transition state of the gas-phase protolysis Ni(acac)2 + N2H4 → Ni(NH2NH)(acac) + Hacac, singlet path, step 1 of 2; Hacac: acetylacetone (enol), acac: acetylacetonate
functional: ωB97X-D3(BJ)
remark: spin-contaminated
magnitude of the imaginary frequency: 70 cm-1
total Hirshfeld charge on the first reactant's atoms: -0.32 e
magnitude of the net spin population on the first reactant's atoms: 0.04

amorphous InGaZnO_x (In/Ga/Zn molar ratio 1/3/2), O atom (bonded to 3 Ga and 1 Zn; 2.85 Å from the defect) at interstitial H (charge -1; as H on metal; nearest metals Ga at 1.6 Å, Zn at 1.8 Å, Ga at 3.0 Å, Ga at 3.3 Å and Zn at 3.4 Å)
functional: HSE06 on r²SCAN geometries
remark: such values missed their lab check; a learned potential made the glass; usually not the lowest form at this charge
quadrupole coupling C_Q of ¹⁷O: 1.79 MHz

reaction 11/3 TiSi2(s) + Ti(CH3)2Cp2(g) → 22/3 SiC(s) + 14/3 TiC(s) + 8 H2(g)
functional: rev-vdW-DF2
remark: this method missed its lab check, putting depositions too far uphill
electronic reaction energy: -6.19 eV
reaction free energy with each gas at 1 bar (200 °C): -11.10 eV
reaction free energy with each gas at 1 bar (300 °C): -11.76 eV
reaction free energy with each gas at 1 bar (400 °C): -12.43 eV

a single W adatom on Ru(0001), unreacted with the surface
functional: r²SCAN+rVV10
remark: this method missed its lab check
binding energy against the free atom (positive if bound): 6.83 eV

hexagonal lanthanum oxide in P-3m1, #164, In–vacancy pair moving on the La sublattice, path: the lowest for long-range travel within one plane, charge -3
functional: hybrid DFT (HSE06)
remark: not checked against measurements
migration barrier: 1.52 eV

Σ9 (221)[1-10] symmetric tilt grain boundary in rock-salt TaC
functional: r²SCAN + Landauer transport
remark: this method missed its lab check on pure metals' clean boundaries; may not be converged
specific resistance: 1.35 fΩ m²
mean electron reflection probability: 60.2 %
Landauer conductance per area: 0.4455 ×10¹⁵ S/m²

gas-phase reaction Hf(CH3)2Cp2 + cyclo[NHSiH2NHSiH2] → Hf(NHSiH2NHSiH2CH3)(CH3)Cp2, second reactant: a molecular model of a silazane ring of two Si; surface modeled: silicon nitride
functional: PW6B95-D3(BJ)//ωB97X-D3(BJ)
remark: not checked against measurements; a structure keeps a stray imaginary mode
reaction enthalpy at 298 K: -153.8 kJ/mol

PtAl in P213, free-standing 0.55 nm diameter [100] nanowire, 8 atoms per repeat, as Al4Pt4
functional: RPBE on rescaled r²SCAN geometries
remark: partly reconstructed from the ideal cut
density of states at the Fermi level: 0.493 states/(eV atom)

bcc molybdenum (110) junction containing 3.6 sulfur atoms per square nanometre at the interface, bottom-to-top order, close-packed directions parallel
functional: r²SCAN + Landauer transport
remark: this method missed its lab check on sharp joins of pure metals; an idealized interface
specific resistance: 0.655 fΩ m²
mean electron reflection probability: 43.1 %
Landauer conductance per area: 0.6582 ×10¹⁵ S/m²

low-density a-InGaZnO4 (ρ = 4.75 g/cm³), O atom (neighbours Ga at 1.85 Å (which has 4 O), Ga at 1.88 Å (4 O), In at 2.20 Å (6 O)), quenched structure 6, no defects
functional: HSE06 ΔSCF on r²SCAN geometries
remark: not checked against measurements; a learned potential made the glass
core-level O 1s binding-energy shift (relative to its element's mean in the defect-free film): -0.09 eV

gas-phase reaction SnCl2(OH2) → SnCl2 + H2O
functional: a collision-limit estimate on PBE0-D3(BJ)
remark: not checked against measurements
log10 of an upper bound on the high-pressure rate constant in s⁻¹ (200 °C): 9.9
log10 of an upper bound on the high-pressure rate constant in s⁻¹ (300 °C): 11.1
log10 of an upper bound on the high-pressure rate constant in s⁻¹ (400 °C): 11.9

CH3CH adsorbed on Si-terminated ZrSi2(021) (axes c < a < b)
functional: optB88-vdW//rev-vdW-DF2
remark: the same calculation in rev-vdW-DF2 missed its lab check
formation energy (against CH4(g) and H2(g)): 1.15 eV

amorphous Al2O3 with 7.2 OH per nm², pivalic acid adsorbed, 1.11 nm² cell
functional: r²SCAN+rVV10
remark: not checked against measurements; includes a surface proton's move; one patch of a glass that a learned potential made; the slab has a lower form
molecular adsorption energy (negative if bound): -1.61 eV

amorphous InGaZnO_x (In/Ga/Zn molar ratio 1/1/2), Zn atom (neighbours O at 2.00, 2.06, 2.06, 2.12, 2.17 and 2.32 Å; nearest metal Zn at 2.95 Å; 3.95 Å from the defect) at interstitial H (charge 0; as H on metal; nearest metals Zn at 1.7 Å, In at 2.2 Å, Zn at 2.4 Å, Zn at 2.6 Å and Zn at 3.2 Å)
functional: HSE06 on r²SCAN geometries
remark: a learned potential made the glass; the structure isn't a minimum in HSE06; this form is never the stable one in HSE06
net s spin on the atom (in its PAW sphere): 0.000 electrons
net p spin on the atom (in its PAW sphere): 0.001 electrons
net d spin on the atom (in its PAW sphere): 0.005 electrons

gaseous Mo(NtBu)(NH2)⁺, triplet, cation of: amido(tert-butylimido)molybdenum
functional: PBE0-D3(BJ)//ωB97X-D3(BJ)
remark: the singlet is spin-contaminated, so the true gap is probably about twice this
electronic energy of the singlet relative to the triplet: 0.39 eV

amorphous WO3 with 4.1 OH/nm² (model of the native oxide on W), reaction O-[C3H9Si]* + MoO2Cl2 → O-MoOCl2(O[C3H9Si])* at a full inhibitor layer of (dimethylamino)trimethylsilane (bound by SiMe3(NMe2) + H* → SiC3H9* + C2H7N; 2.7 per nm²), less one molecule per cell,, lateral cell area: 1.46 nm²
functional: ωB97M-V//r²SCAN+rVV10
remark: not checked against measurements; one patch of a glass that a learned potential made
transition-state energy (relative to the separated reactants): 0.87 eV
activation barrier (from the adsorbed state): 1.69 eV
reaction energy (from the separated reactants to the adsorbed products): -0.68 eV

O interstitial in amorphous In-Ga-Zn-O (In:Ga:Zn = 5:1:3), charge 0, as a peroxide ion, with O bonded to Ga at 2.03 Å, Zn at 2.14 Å, In at 2.37 Å, and O bonded to Zn at 2.13 Å, Zn at 2.21 Å, In at 2.31 Å
functional: DFT (r2SCAN)
remark: a learned potential made the glass
O-O bond length: 1.499 Å
highest harmonic wavenumber of the defect's atoms, with the host held: 826 cm-1
mean Bader charge of that O: -0.72 e

substitutional Al on the Hf site with a paired O vacancy at the 180° domain boundary on the (100) plane in polar Pca2₁ Hf0.5Zr0.5O2, wall reversing the tetragonal pattern but preserving polar-layer alignment, cations ordered in alternating c planes, one defect pair per 51 Å² of wall, overall charge +1, nonpolar parent-cell positions (0, 0, 0) and (-0.25, -0.25, 0.25), oxygen site with 3-fold coordination
functional: r²SCAN+rVV10
shortest bond of Al (at its best place at the wall): 1.86 Å
Bader charge of Al (at its best place at the wall): 2.59 e
shortest bond of Al (in its preferred domain): 1.83 Å
Bader charge of Al (in its preferred domain): 2.58 e

wurtzite Zn0.67Mg0.33O with Ti on 2.08% of the cation sites and compensating vacancies on 2.08% of the cation sites, stress-free, one quasi-random Zn30Mg16TiO48 cell
functional: DFT (LDA)
remark: not checked against measurements
electromechanical coupling kt²: 14.1 %

clean C54-TiSi2(001), MoO2Cl2 adsorbed on a full inhibitor layer of acetic acid (bound by AcOH → C2H3O2* + H*; 3.2 per nm²), lateral cell area 1.57 nm², under 10 Pa of gas
functional: transition-state theory on optB88-vdW//r²SCAN+rVV10
remark: not checked against measurements; the slab has a lower form; with estimated vibrations
log10 of the equilibrium fractional coverage by the intact molecule, ignoring reactions (400 °C): -1.9

α-AlF3(01-12) with one added AlF3 unit, reaction Al(Me2amd)2* + F* → AlF(Me2amd)2(g) (Me2amd = N,N'-dimethylacetamidinate) at the added Al atom (originally bonded to 5 F), 1.92 nm² cell
functional: RPBE//r²SCAN+rVV10
remark: not checked against measurements; a state may be metastable
desorption energy of the etch product: 0.98 eV

rock salt Zn0.67Mg0.33O with uncompensated vacancies on 2.08% of the O sites, stress-free, one quasi-random Zn32Mg16O47 cell
functional: r²SCAN+rVV10
remark: not checked against measurements
lattice constant a: 4.232 Å

isolated neutral Sc–Hf atom pair, energy: CM frame, scattering: classical, potential: repulsive part, state: lowest found
functional: scalar-relativistic PBE0
remark: not checked against measurements
momentum-transfer cross section (at 100 eV): 4.14 Å²
momentum-transfer cross section (at 300 eV): 2.60 Å²
momentum-transfer cross section (at 1000 eV): 1.44 Å²
momentum-transfer cross section (at 3000 eV): 0.762 Å²

GaF3(01-12) with one added GaF3 unit, reaction Ga(hfac)2* + F* → GaF(hfac)2(g) at the added Ga atom (originally bonded to 6 F), 2.01 nm² cell
functional: r²SCAN+rVV10
remark: not checked against measurements
desorption energy of the etch product: 3.23 eV